Simulation summary

RPBE//r2SCAN+rVV10 run on TiN(111), with a full layer of O in the places of the next N, and H on one O in three, reaction Ru(tmm)(CO)3 → Ru(tmm)(CO)2* + CO (Ru(tmm)(CO)3 = tricarbonyl(trimethylenemethane)ruthenium), 0.93 nm² cell (remark: r2SCAN+rVV10 missed its lab check on barriers; a structure isn't fully relaxed; an approximate top, which may be no true saddle) finished: transition-state energy relative to the adsorbed state = 1.90 eV, transition-state energy relative to the separated reactants = 2.14 eV
rev-vdW-DF2//r2SCAN+rVV10 run on bare W(110), reaction [CH3S]* + HfCp(NMe2)3 → NMe2* + [CH3S]Hf(C5H5)(NMe2)2 (HfCp(NMe2)3 = (cyclopentadienyl)tris(dimethylamido)hafnium) at a full inhibitor layer of methanethiol (bound by MeSH → CH3S* + ½ H2; 8.1 per nm²), less one molecule per cell,, 1.48 nm² cell (remark: not checked against measurements; from a constrained structure, not a true saddle; its electronic state is in doubt; the reference layer relaxed to a lower form) finished: transition-state energy relative to the adsorbed state = 5.37 eV
r2SCAN+rVV10 run on clean Ge(001)-(2×1), reaction GeCl2(g) → GeCl2* (addition to dangling bonds; the Ge atom bridges the two sites) at the two atoms of one dimer (bare Ge and bare Ge), cell cross-section 2.56 nm² parallel to the surface (remark: this method missed its lab check on barriers; no saddle was found; the barrier from the intact adsorbed state is unknown) finished: ΔE‡ (from the start of the path) = 0.00 eV
r2SCAN+rVV10 run on 2×1-reconstructed Si(001) with all other surface sites terminated by H, reaction B(CH3)3(g) → B(CH3)2* + CH3* (dissociative adsorption) at the two atoms of one dimer (bare Si and bare Si), calculated in a cell of 2.36 square nanometers (remark: this method missed its lab check on barriers) finished: barrier height ΔE‡ referenced to the adsorbed reactant state = 0.07 eV, transition-state energy relative to the separated reactants = -0.34 eV, backward energy barrier = 1.90 eV, largest energy rise from any state to any later state along the reaction coordinate = 0.07 eV
rev-vdW-DF2//r2SCAN+rVV10 run on H-covered Si(001)-2×1, with one Ge atom just under the site, reaction SiCl2(g) + H* → SiHCl2* (insertion in a surface bond) at a surface Si atom, cell cross-section 2.36 nm² parallel to the surface (remark: not checked against measurements) finished: forward reaction barrier from the adsorbed state = 0.65 eV, transition-state energy relative to the separated reactants = 0.09 eV, activation energy for the back reaction = 1.81 eV, overall barrier height, largest energy difference between any state and a later, higher one = 0.65 eV
rev-vdW-DF2//r2SCAN+rVV10 run on AlN(0001) with θ(NH2) = 0.75 and θ(NH3) = 0.25 per top-layer Al atom, reaction N-H* + SiMe2(NMe2)2 → N-SiMe2(NMe2)* + HNMe2 (SiMe2(NMe2)2 = bis(dimethylamino)dimethylsilane), cell footprint 1.00 nm² (remark: r2SCAN+rVV10 missed its lab check on barriers; the polar slab has an unscreened field) finished: transition-state energy relative to the adsorbed state = 2.46 eV, transition-state energy relative to the separated reactants = 1.95 eV
HSE06-D3(BJ)//r2SCAN+rVV10 run on amorphous HfO2 with 6.7 OH per 100 Å² of surface, reaction O-H* + AlMe3 → O-AlMe2* + CH4 (AlMe3 = trimethylaluminium), cell footprint 1.19 nm² (remark: r2SCAN+rVV10 missed its lab check on barriers; one patch of a glass that a learned potential made) finished: transition-state energy relative to the adsorbed state = 0.49 eV, transition-state energy relative to the separated reactants = -1.35 eV
r2SCAN+rVV10 run on clean GaN(10-10), strained by +3.0% in its plane, reaction Ga(CH3)3(g) → Ga(CH3)2* + CH3* (dissociative adsorption; Ga(CH3)2 goes to the N atom and CH3 to the Ga atom) at two bonded surface atoms (bare Ga and bare N), 1.40 nm² cell (remark: this method missed its lab check on barriers; no saddle was found; the barrier from the intact adsorbed state is unknown) finished: ΔE‡ (from the start of the path) = 0.00 eV